First-principles data

compound; space group; case; method; remark; result
α-Ge3N4; -; (10-10) face, terminated by Ge over Ge and 2 N, from the bulk band edges; HSE06; -; ionization potential 6.60 eV
triclinic C14H14Cu2I2N4; P-1, No. 2; -; r2SCAN+rVV10; -; "exfoliation energy without relaxing the layer 22.8 meV/Å²; layer spacing in the crystal 6.75 Å; shortest contact between layers 2.31 Å"
skutterudite Rh2Ge3Se3; -; O dopant on a Se site, at (0.05, 0.6, 0.6), Wyckoff 18f, defect E_form minimized over allowed chemical potentials; r2SCAN with HSE06 band edges; -; formation energy with Fermi level in mid gap 1.83 eV
MgSiP2; Pna21; C on P's site, site 4a at 0.05 0.61 0.36, in the growth that favours it most; r2SCAN with HSE06 band edges; further charges may be stable; "formation energy with Fermi level at valence band top (charge +1) 2.75 eV; formation energy with Fermi level at valence band top (charge 0) 2.72 eV; formation energy with Fermi level at valence band top (charge -1) 3.07 eV"
orthorhombic AgInTiS3; Cmcm, No. 63; (011) face, terminated by S over S and In; r2SCAN; -; surface energy 0.31 J/m2
corundum Al2O3; -; Ru interstitial migration, q = +2; RPA+ on HSE06's orbitals; "At the highest saddle the closed shell isn't the lowest electronic state; this method missed its lab check"; migration barrier (along [0 0 1]) 4.73 eV
chalcopyrite ZnSnAs2; -; neutral missing Zn atom, Zn-rich growth conditions; r2SCAN+rVV10; -; formation energy 2.23 eV
corundum-type Mg4Ta2O9; P-3c1; Mg migration by the vacancy mechanism, charge: 2, path: the easiest; HSE06 on a learned potential's paths; -; migration barrier 1.17 eV
Ruddlesden-Popper K3Zn2F7; -; In dopant on a Zn site; HSE06; -; "transition level above valence band (+1/-1) 5.16 eV; transition level below conduction band (+1/-1) 1.47 eV"
AgAl(S0.375Se0.625)2; I-42d, No. 122; random solid solution; r2SCAN; -; "mixing energy 5.2 meV/atom; interaction parameter 0.044 eV per shared site; density 4.60 g/cm³; volume above Vegard's law -0.2 %"
La4IrPtAu2; P2/m; (111) surface, ending in La4IrPtAu2 over La4IrPtAu2; r2SCAN; -; "outer atoms move out from slab middle (Ir) -0.11 Å; outer atoms move out from slab middle (Au) 0.03 Å; outer atoms move out from slab middle (Pt) -0.04 Å"
InGaVF6; P312; (0001) surface, ending in half a plane of In over 3 F; r2SCAN+U; -; moment within spheres of topmost atoms (V) 2.27 μB
paracostibite (CoSbS); -; Cl dopant on a S site; r2SCAN with HSE06 band edges; further charges may be stable; "transition level above valence band (+1/0) 0.99 eV; transition level below conduction band (+1/0) 0.01 eV"
beta-SrCN2; -; Si dopant on a N site; HSE06; further charges may be stable; "transition level above valence band (+3/+1) 1.64 eV; transition level below conduction band (+3/+1) 2.74 eV; transition level above valence band (+1/0) 1.92 eV; transition level below conduction band (+1/0) 2.46 eV; transition level above valence band (0/-1) 2.62 eV; transition level below conduction band (0/-1) 1.76 eV"
tetragonal AgCuHgSnSe4; I-4, No. 82; (110) face, terminated by CuSnSe2 over Se and, on the other side, terminated by Se over AgHg; r2SCAN+rVV10; -; "mean surface energy 0.49 J/m²; mean tensile surface stress averaged over directions 0.4 N/m"
cubic MnAl10; Fd-3m, No. 227; (100) face, terminated by 4 Al over Al and, on the other side, terminated by 2 Al over 4 Al; r2SCAN; -; "mean surface energy 0.98 J/m²; mean tensile surface stress averaged over directions 2.4 N/m"
cubic CaCu3Ir4O12; Im-3, No. 204; neutral missing Cu atom, Cu-rich growth conditions; r2SCAN; -; "unrelaxed formation energy 2.43 eV; change of net moment 2.8 μB"
Pb5Zr4TiO15; Cm; -; r2SCAN with HSE06 band edges; only lower bounds; n type limit below conduction band 1.29 eV
tetragonal Mg2VO4; I4_1/amd, No. 141; neutral missing Mg atom, Mg-rich growth conditions; r2SCAN+U; -; formation energy 4.00 eV
orthorhombic Sr2PO3N; Pnma, No. 62; -; r2SCAN with HSE06 band edges; -; "p type limit above valence band 1.90 eV; n type limit below conduction band 1.96 eV"
cubic MgZrIrIn; F-43m, No. 216; B dopant on an In site, at the allowed chemical potentials that minimize its formation energy; r2SCAN with HSE06 band edges; -; formation energy with Fermi level in mid gap 2.60 eV
cubic Y2O3; Ia-3; F on O's site next to Hf on Y's site; HSE06; -; "binding energy (positive if they attract) (F_O(+1) + Hf_Y(+1) → F_O–Hf_Y(+2)) -0.42 eV; binding energy (positive if they attract) (F_O(-1) + Hf_Y(+1) → F_O–Hf_Y(0)) 0.44 eV; binding energy (positive if they attract) (F_O(-1) + Hf_Y(0) → F_O–Hf_Y(-1)) 0.26 eV; binding energy (positive if they attract) (F_O(-1) + Hf_Y(-1) → F_O–Hf_Y(-2)) 0.15 eV"
rhombohedral LaInPO; R-3m, No. 166; (01-12) face, terminated by In over P, from the bulk band edges; HSE06; -; electron affinity 1.98 eV
rock-salt MgO; -; Cl interstitial migration, q = +1; RPA+ on r2SCAN's orbitals; this method missed its lab check; migration barrier (in all three dimensions) 2.37 eV
β-PbO; -; small hole polaron; r2SCAN+rVV10; -; "trapping energy 0.28 eV; level above valence band 0.96 eV; distortion energy 0.68 eV; hopping barrier 0.07 eV"
monoclinic TiS3; P2_1/m, No. 11; interstitial H atom; HSE06; -; "transition level above valence band (+1/0) 1.00 eV; transition level below conduction band (+1/0) 0.09 eV"
triclinic InGeTaS5; P-1, No. 2; (101) face, terminated by 3 S over InS2; r2SCAN; -; outer atoms move out from slab middle (S) 0.02 Å
orthorhombic TlMoO2(PO4); Fddd, No. 70; (010) face, terminated by 2 O over 4 O, from the bulk band edges; HSE06; -; electron affinity 3.52 eV
MgCd7Te8; F-43m; Cd on Te's site, site 16e at 0.62 0.62 0.62; r2SCAN+rVV10 with HSE06 band edges; -; "zero phonon line (hole capture at charge +1) 0.95 eV; relaxation energy (hole capture at charge +1) 0.29 eV; mean phonon energy (hole capture at charge +1) 12 meV; classical barrier to nonradiative capture (hole capture at charge +1) 0.37 eV; emission peak if radiative (hole capture at charge +1) 0.66 eV; emission width at 300 K (hole capture at charge +1) 0.29 eV"
Cu2CdGeTe2.5Se1.5; I-42m, No. 121; random solid solution; r2SCAN+rVV10; -; formation energy -0.26 eV/atom
Sr3Ga3Ge2SbO14; P321; neutral Sb vacancy, Sb-rich; r2SCAN; -; formation energy 11.32 eV
Zr0.875Ti0.125O2; P21/c; random alloy; r2SCAN; -; "mixing energy 12.9 meV/atom; interaction parameter 0.354 eV per shared site; density 5.63 g/cm³; volume above Vegard's law 0.5 %"